Calculated properties

When Zr substituting for Ti in beta-TiCl3 in P63/mcm (25% Zr) is calculated with PBE+D3(BJ) (remark: doubtful: the k-mesh, or the interpolation on it, may be too coarse), the spin polarisation near the Fermi level is 44.52 %, the net spin moment of the cell is 0.665 μB and the largest spin moment on one atom is 0.216 μB.

When the intermetallic FeNi2 (100) surface in No. 139 (3.8 Å thick film) is calculated with PBE, the spin polarisation near the Fermi level is -73.10 % and the largest spin moment on one atom is 2.891 μB.

When the (110) surface of L10 FePt in P4/mmm (5.7 Å film) is calculated with WC (remark: doubtful), the spin polarisation near the Fermi level is -55.77 %.

We ran PBEsol on the ordered FeSe0.5Te0.5 (100) surface in No. 59 (3.9 Å thick film) and found that its spin polarisation near the Fermi level is -30.39 % and its largest spin moment on one atom is 1.208 μB.

When the indium titanium arsenide InTiAs2 in No. 156 is calculated with PBE (remark: doubtful), the spin polarisation near the Fermi level is 50.41 %.

When Ni incorporated on the Cr sublattice (site 1 of 2) in zirconium titanium chromium nitride ZrTi2Cr2N5 in No. 160 (site fraction 1/8) is calculated with PBEsol (remark: doubtful), the spin polarisation near the Fermi level is 8.32 % and the net spin moment of the cell is 18.09 μB.

When the (10-10) surface of HfFeGe in P-62m (11.2 Å film) is calculated with PBEsol (remark: doubtful), the spin polarisation near the Fermi level is -10.86 %.

When the intermetallic Fe2CoPd (110) surface in No. 123 (5.7 Å thick film) is calculated with PBE (remark: doubtful), the spin polarisation near the Fermi level is -59.89 %.

We ran PBE on the (111) surface of L12 MnZn3 in Pm-3m (6.6 Å film) (remark: not the ground state; doubtful) and found that its spin polarisation near the Fermi level is -29.86 %.

We ran PBE on Li4Fe4P2SbAs in No. 107 and found that its spin polarisation near the Fermi level is -21.96 % and its largest spin moment on one atom is 0.242 μB.

When VFeCoGe in F-43m is calculated with WC (remark: doubtful: the average over energy may be far from the value at the Fermi level itself, and can even change the other way), the spin polarisation near the Fermi level is 55.94 %.

We ran r2SCAN on a (0001) film of Al (aluminum) (thickness ≈ 12 Å, Co substituted for the outermost Al) and found that its spin polarisation near the Fermi level is -24.49 % and its largest spin moment on one atom is 1.580 μB.

We ran AM05 on As incorporated on the Si sublattice in ordered MnSi0.75Ge0.25 in No. 146 (with 16.7% arsenic) (remark: doubtful: the average over energy may be far from the value at the Fermi level itself, and can even change the other way) and found that its spin polarisation near the Fermi level is -15.57 %.

We ran PBE on a neutral Co vacancy in CoAl (cobalt aluminide) in No. 123 (32-atom simulation cell, -0.5% equibiaxial strain parallel to (001)) (remark: doubtful) and found that its spin polarisation near the Fermi level is 1.98 %.

We ran PBE+D3(BJ) on a sheet of vanadium tin selenide VSnSe4 in No. 12 (2-layer) (remark: doubtful) and found that its spin polarisation near the Fermi level is 46.60 %.

We ran PBEsol on Heusler ZrCo2Sn (remark: doubtful) and found that its spin polarisation near the Fermi level is 43.13 %.

We ran PBEsol on a neutral Ni vacancy in CuNi2O4 in Fd-3m (28-atom cell) (remark: doubtful) and found that its spin polarisation near the Fermi level is -7.13 % and its net spin moment of the cell is 0.589 μB.

When the intermetallic MnZn (110) surface in No. 221 (8.5 Å thick film) is calculated with PBE (remark: not the ground state; doubtful), the spin polarisation near the Fermi level is -60.36 %.

When the intermetallic MnFeCoNi (110) surface in No. 25 (4.0 Å thick film) is calculated with PBEsol, the spin polarisation near the Fermi level is -55.34 % and the largest spin moment on one atom is 3.592 μB.

We ran PBEsol on a (11-20) film of intermetallic PdAu (around 7 Å thick, {110} surface in the parent cubic setting, substitutional Ni on the outermost Pd sites) and found that its spin polarisation near the Fermi level is -54.25 % and its largest spin moment on one atom is 0.812 μB.

We ran LDA on a (110) slab of tetrataenite (NiFe) (5.3 Å thick film) (remark: doubtful) and found that its spin polarisation near the Fermi level is -56.49 %.

We ran PBE on the (110) surface of CoNiSi2 in Pmm2 (8.7 Å film) (remark: doubtful) and found that its spin polarisation near the Fermi level is -8.97 %.

We ran PBE on the (110) surface of Fe2PtPd in Pmmm (4.3 Å film) (remark: doubtful) and found that its spin polarisation near the Fermi level is -55.68 %.

When the alpha-sodium ferrite (11-20) surface in No. 166 (7.6 Å thick film) is calculated with PBE (remark: not the ground state; doubtful), the spin polarisation near the Fermi level is -74.21 % and the largest spin moment on one atom is 3.757 μB.

We ran LDA on the intermetallic FeCoNi (010) surface in No. 44 (5.2 Å thick film) and found that its spin polarisation near the Fermi level is -60.10 % and its largest spin moment on one atom is 2.690 μB.

We ran PBE on the intermetallic IrCoNiCu (110) surface in No. 25 (6.4 Å thick film) (remark: doubtful) and found that its spin polarisation near the Fermi level is -35.69 %.

We ran WC on a (100) slab of hafnium vanadium oxide HfVO4 in No. 113 (4.7 Å thick film) (remark: doubtful: differences from other cells or methods may come from unequal k-meshes, smearings or other settings) and found that its spin polarisation near the Fermi level is 99.96 %.

We ran WC on a substitutional Fe impurity in Ag (silver) (site fraction 1/27) and found that its spin polarisation near the Fermi level is -27.19 %, its net spin moment of the cell is 2.67 μB and its largest spin moment on one atom is 3.137 μB.

We ran LDA on the intermetallic CoAgAl2 (110) surface in No. 123 (6.1 Å thick film) (remark: doubtful) and found that its spin polarisation near the Fermi level is -10.36 %.

When a (101) film of MnFe (about 8 Å thick ({111} on the underlying cubic axes), with Co for the outermost Mn) is calculated with PBE (remark: doubtful), the spin polarisation near the Fermi level is -0.96 % and the largest spin moment on one atom is 1.979 μB.

When the intermetallic CoCu (11-20) surface in No. 187 (6.1 Å thick film) is calculated with PBEsol (remark: doubtful), the spin polarisation near the Fermi level is -71.56 %.

We ran PBE on the intermetallic CoAg (11-20) surface in No. 187 (9.5 Å thick film) and found that its spin polarisation near the Fermi level is -76.66 % and its largest spin moment on one atom is 1.860 μB.